Compound; Case; Method; Remark; Result
bare Ru(0001); "surface Ru atom (bonded to 9 Ru, and to 2 C of the adsorbate; 0.1 Å above the adsorbate-free surface's top heavy atom; one of 2 alike) beside intact adsorbed C2H2, coverage 0.99 per nm²"; RPBE ΔSCF on r2SCAN+rVV10 geometries; -; "Ru 3d5/2 core-level binding energy relative to E_F (calibrated against one experimental peak) 279.86 eV; XPS chemical shift of Ru 3d5/2 from the substrate component -0.13 eV"
bare RuAl(110); "surface Ru atom (bonded to 6 Al and 4 Ru, and to Cl of the adsorbate; level with the adsorbate-free surface's top heavy atom; one of 2 alike) beside reacted SiMe2Cl2 (split into C2H6Si (on Ru) and 2 × Cl (on Al and Ru)), coverage 1.00 per nm²"; PBEsol ΔSCF on r2SCAN+rVV10 geometries; "its lab check passed, but had no case like this; its calibration, in a metal, may not carry over; other products may be lower"; Ru 3d5/2 core-level binding energy relative to E_F (calibrated against one experimental peak) 278.61 eV